* hexagonal Nb4AuC2Se (space group P-6m2, hexagonal): r2SCAN DOS at E_F with SOC 0.46 per eV per atom
* La2ScIr4Ga3 (space group P-4m2): r2SCAN DOS at E_F with SOC 0.55 per eV per atom
* Hf2Mn7 (space group C2/m): r2SCAN DOS at E_F with SOC 0.80 per eV per atom, spin-orbit-corrected cohesive energy E_coh 3.92 eV per atom
* monoclinic La6P2TeS3 (space group C2/m, monoclinic): r2SCAN+rVV10 DOS at E_F with SOC 0.40 per eV per atom
* Sr6Au5Sn (space group Immm): r2SCAN DOS at E_F with SOC 0.62 per eV per atom
* rhombohedral Ce6SbS12 (space group R-3, rhombohedral): r2SCAN+rVV10 DOS at E_F with SOC 1.09 per eV per atom
* orthorhombic Sc5Si2Te2 (space group Cmce, orthorhombic): r2SCAN DOS at E_F with SOC 0.60 per eV per atom
* orthorhombic Ba6Pd2Pt (space group Pnnm, orthorhombic): r2SCAN DOS at E_F with SOC 0.42 per eV per atom
* Y3CrPt12 (space group P4/mmm): r2SCAN DOS at E_F with SOC 0.85 per eV per atom, spin-orbit-corrected cohesive energy E_coh 5.66 eV per atom
* SrYBi2 (space group R-3m): r2SCAN+rVV10 DOS at E_F with SOC 0.51 per eV per atom
* monoclinic ordered Zr2Te2.5Se0.5 (space group C2/m, monoclinic): r2SCAN+rVV10 DOS at E_F with SOC 0.32 per eV per atom
* hexagonal RbAu4In6 (space group P-6m2, hexagonal): r2SCAN DOS at E_F with SOC 0.30 per eV per atom